Q: What does r²SCAN give for YFe₂C₂ (Fddd)?
A: The ρλ figure of merit along the worst transport axis is 20.4 ×10⁻¹⁶ Ω m².

Q: What does r2SCAN+rVV10 shifted to the HSE06 gap give for C10H22N2O4Zn (C2/c)?
A: The E_onset (direct absorption, α = 1/μm) is 6.77 eV, the calculated absorption onset relative to the band gap is 0.05 eV, the E_onset (direct absorption, α = 10/μm) is 7.37 eV, the optical absorption coefficient for vertical transitions at a wavelength of 589 nm is 0.00 per μm and the photovoltaic efficiency limit of a 0.5 μm film from direct optical transitions is 0.0 %.

Task: estimate the r²SCAN result for Li₂Lu₃Ge₃ (Cmcm).
Answer: nearest-neighbour bond length d(Li–Ge) 2.50 angstrom and nearest-neighbour bond length d(Lu–Ge) 2.86 angstrom

Q: What does r²SCAN give for HfZr₂Pd₄As₄ (Pm)?
A: The elastic stiffness constant C11 is 179 GPa, the elastic stiffness constant C12 is 104 GPa, the elastic stiffness constant C13 is 89.8 GPa, the elastic stiffness constant C22 is 201 GPa, the elastic stiffness constant C23 is 111 GPa and the elastic stiffness constant C33 is 245 GPa.

Task: estimate the r²SCAN result for CaAs₂ (Pnma).
Answer: g(EF) 0.072 per eV per atom

Q: What does r²SCAN give for RbNa₂GaO₃ (Cmcm)?
A: The effective mass of electrons is 0.37 m₀.

Task: estimate the r²SCAN result for Y2NiC4 (Ibam).
Answer: principal component of the electric field gradient at the yttrium site -2.29 ×10²¹ V/m², η of the EFG at Y 0.75, principal component of the electric field gradient at the nickel site 1.37 ×10²¹ V/m², η of the EFG at Ni 0.03, Ni quadrupolar coupling constant CQ (absolute value) 5.38 MHz and highest Ni NQR frequency 2.69 MHz

Task: estimate the r2SCAN+rVV10 result for ScTe₂ (C2/m).
Answer: elastic stiffness constant C46 16.3 GPa

Q: What does r²SCAN give for HfCoGa₂ (I4mm)?
A: The electronic density of states N(EF) with SO coupling is 0.41 per eV per atom.

Task: estimate the r²SCAN result for K₂CuMnS₄ (Fddd).
Answer: density-of-states mass of conduction electrons 1.2 m₀, electron effective density of states (Nc) at 300 K 3.3e+19 cm^-3, energy separation to the next conduction band of the same spin 0.00 eV, separation between the spin-up and spin-down conduction band minima 1.00 eV, hole effective mass 1.4 m₀ and hole DOS effective mass 3.0 m₀

Task: estimate the r²SCAN result for Hf₂ZrC₂ (R3̄m).
Answer: Zr quadrupolar coupling constant CQ (absolute value) 1.54 MHz, highest Zr NQR frequency 0.463 MHz, principal component of the electric field gradient at the carbon site 0.42 ×10²¹ V/m² and η of the EFG at C 0.00

Task: estimate the r²SCAN result for NaCa₂EuF₈ (I4/mmm).
Answer: magnetic moment at the Eu site 5.92 Bohr magnetons